With scalar-relativistic r2SCAN, we obtain for a pair of neutral C and Co atoms in vacuum (lowest state identified, spin-unrestricted SCF) a number of unpaired electrons (n_α − n_β) at r = 0.35 Å of 3, a number of unpaired electrons (n_α − n_β) at r = 0.4 Å of 3, a number of unpaired electrons (n_α − n_β) at r = 0.45 Å of 3, a number of unpaired electrons (n_α − n_β) at r = 0.5 Å of 3, a number of unpaired electrons (n_α − n_β) at r = 0.6 Å of 1 and a number of unpaired electrons (n_α − n_β) at r = 0.7 Å of 1.

With scalar-relativistic LDA, we obtain for a pair of neutral Li and Pb atoms in vacuum (lowest state identified, spin-unrestricted SCF) (remark: unlike r2SCAN's) a number of unpaired electrons (n_α − n_β) at r = 1.5 Å of 1.